Calculated properties

| formula | symmetry | case | theory | remark | result |
|---|---|---|---|---|---|
| TiRhNi2 | P4/mmm, no. 123 | - | r2SCAN | - | volume 12.3 Å3/atom |
| Ti2NbNi | P4/mmm | - | PBEsol | - | basal-plane ρλ 6.571 10⁻¹⁶ Ω m²; ρ0 × λ (∥ c) 13.39 10⁻¹⁶ Ω m² |
| Ba2SeH2 | P-3m1, no. 164 | P = 2 GPa | HSE06 | - | calculated smallest valence-to-conduction band gap at the same k-point 3.193 eV |
| In4AlGaN6 | Pm | -1% uniaxial strain along [100] | PET-OMat-S (machine-learned potential) | without LO-TO splitting | highest optical phonon frequency at Γ 649 cm-1 |
| Zn5Si | P-62m, no. 189 | using the Cu5Si cell parameters | LDA | doubtful | average DOS within approximately ±0.2 eV of the Fermi level 0.315 states/eV per atom |
| BaZrO3 | I4/mcm | +1.5% biaxial strain in the (001) plane | PET-OMat-S+D3(BJ) (machine-learned potential) | doubtful | strain energy Es 6.400 meV/atom; average in-plane stress (σxx + σyy)/2 (tensile > 0) 4.550 GPa |
| Ga4BSb5 | Imm2, no. 44 | - | HSE06 | - | calculated smallest valence-to-conduction band gap at the same k-point 0.671 eV; hole conductivity effective mass (directional harmonic mean) 0.100 m₀ |
| ordered CdNSe1.5S1.5 | P1, no. 1 | - | rVV10 | - | volume 20.5 Å3/atom |
| Hf2TiCoV4Ge4 | Amm2, no. 38 | - | SG4 | - | average DOS within approximately ±0.4 eV of the Fermi level 0.748 states/eV per atom |
| AlBN2 | R3m, no. 160 | +1% biaxial strain parallel to (0001) | DD-PBE0 | - | calculated smallest valence-to-conduction band gap at the same k-point 5.690 eV |
| ordered Mg0.5Hg0.5Te | Pmn2_1, no. 31 | P = 1 GPa | PET-OMat-S (machine-learned potential) | without LO-TO splitting | highest optical phonon frequency at Γ 261 cm-1 |
| Cs3ReO4 | I-42m, no. 121 | - | LDA | - | hole conductivity effective mass (directional harmonic mean) 2.104 m₀; Hill shear modulus 12.84 GPa; E_VRH 34.42 GPa; C11 76.70 GPa; C12 34.52 GPa |
| PtAgIn6 | P-6m2 | - | MS0 | - | volume 23.2 Å3/atom |
| Y2CN2O2 | P-3m1, no. 164 | -1.5% biaxial strain parallel to (0001) | PBEsol | - | strain energy Es 4.551 meV/atom; average in-plane stress (σxx + σyy)/2 (tensile > 0) -3.530 GPa |
| CaPb2I6 | C2/m, no. 12 | - | rVV10 | - | conduction-band effective mass 0.40 m₀ |
| Au3SnBi2 | I4/mmm | - | r2SCAN+SOC | - | average DOS within approximately ±0.2 eV of the Fermi level 0.453 states/eV per atom |